Simulation summary

Compound	System	Theory	Remark	Gibbs free energy change on adsorption (harmonic) at 200 °C and 10 Pa [eV]	Gibbs free energy change on adsorption (harmonic) at 300 °C and 10 Pa [eV]	Gibbs free energy change on adsorption (harmonic) at 400 °C and 10 Pa [eV]
SiClF3 adsorbed on Si-terminated C54-TiSi2(111)	-	r²SCAN+rVV10//rev-vdW-DF2	the same calculation in rev-vdW-DF2 missed its lab check on binding energies	0.88	1.11	1.33
NO adsorbed on Al/Ir-terminated IrAl(110)	-	rev-vdW-DF2	this method missed its lab check on binding energies	-0.81	-0.57	-0.34
SiH2Cl2 adsorbed on the Co/Si termination of CoSi(100)	-	r²SCAN+rVV10//rev-vdW-DF2	the same calculation in rev-vdW-DF2 missed its lab check on binding energies; some starts fell apart, so it may be short-lived; the slab's lower magnetic state isn't used	-0.60	-0.35	-0.09
CH3CH2CH3 adsorbed on the Al/Sc termination of Al3Sc(111)	-	r²SCAN+rVV10//rev-vdW-DF2	the same calculation in rev-vdW-DF2 missed its lab check on binding energies	0.69	0.91	1.12
CO adsorbed on Si-terminated tetragonal WSi2(112)	-	RPBE//rev-vdW-DF2	the same calculation in rev-vdW-DF2 missed its lab check on binding energies	0.78	1.01	1.25
CH2CHCHO on the (111) surface of rhodium	-	r²SCAN+rVV10//rev-vdW-DF2	the same calculation in rev-vdW-DF2 missed its lab check on binding energies; the slab's lower magnetic state isn't used	-1.12	-0.83	-0.54
Al(iPr-amd)I2 adsorbed on Al-terminated θ-CuAl2(001)	iPr-amd: N,N'-diisopropylacetamidinate	rev-vdW-DF2	this method missed its lab check on binding energies; some starts fell apart, so it may be short-lived	0.33	0.69	1.04
HI adsorbed on Si-terminated NiSi2(111)	-	r²SCAN+rVV10//rev-vdW-DF2	the same calculation in rev-vdW-DF2 missed its lab check on binding energies; some starts fell apart, so it may be short-lived	0.77	0.98	1.19
HI adsorbed on the (111) facet of CoSi2 with Si as the terminating layer	-	optB88-vdW//rev-vdW-DF2	the same calculation in rev-vdW-DF2 missed its lab check on binding energies; some starts fell apart, so it may be short-lived	0.71	0.92	1.12
Ir(acac)3 adsorbed on Ir(211)	acac: acetylacetonate	r²SCAN+rVV10//rev-vdW-DF2	the same calculation in rev-vdW-DF2 missed its lab check on binding energies	-2.29	-1.93	-1.58
CH3NCH2 adsorbed on Si-terminated ZrSi2(021) (axes c < a < b)	-	r²SCAN+rVV10//rev-vdW-DF2	the same calculation in rev-vdW-DF2 missed its lab check on binding energies	-0.58	-0.29	-0.02
CO2 adsorbed on the Al/Co termination of CoAl(110)	-	rev-vdW-DF2	this method missed its lab check on binding energies	0.28	0.53	0.77